{"formula": "bare Ru(0001)", "case": "reaction HexSH → C6H13S* + H* (by S-H scission; HexSH = hexanethiol), 1.01 nm² cell", "xc": "optB88-vdW//r2SCAN+rVV10", "remark": "not checked against measurements", "reaction energy (from the separated reactants to the adsorbed products) [eV]": -3.25}
{"formula": "the reaction PF2O* → PF2* + O* on Mo(110)", "xc": "RPBE//rev-vdW-DF2", "remark": "not checked against measurements", "reaction energy (each species adsorbed separately) [eV]": -0.83}